Task: estimate the DFT (PBEsol) result for Li substituting for Al in wurtzite AlN (space group P63mc) (1 in 36).
Answer: energy of substitution 5.90 eV

Q: What does hybrid DFT (HSE06) give for a (110) slab of tetragonal Ag$_4$SnSb (space group P4/mmm) (d$_{slab}$ = 7.8 Å)?
A: The density of states within about 0.2 eV of the Fermi energy is 0.339 states/eV per atom.

Task: estimate the DFT (r2SCAN) result for monoclinic Zn$_3$Hg$_4$STe$_6$ (space group Cm).
Answer: mean atomic volume 30.8 Å^3/atom

Q: What does DFT (PBEsol) give for WCoNi2Si5 (space group P3m1)?
A: The computed band-gap energy is 0.00 eV.